Simulation summary

compound & space group & method & mean Bader basin volume (Ti) [Å³] & mean Bader basin volume (Nb) [Å³] & mean Bader basin volume (Rh) [Å³] \\
\hline
Ti$_{4}$Nb$_{3}$Rh & Pmmm & r2SCAN & 11.6 & 21.3 & 22.5 \\